DFT results

With DFT (r2SCAN), we obtain for the (010) surface of VRh5 [Cmmm] (11.2 Å film) a surface energy of 2.33 J/m².

With HSEsol, we obtain for a (010)-oriented Cs2Zn2STe2 surface [C2/m] (d_slab = 11.0 Å) a theoretical smallest direct gap of 2.818 eV.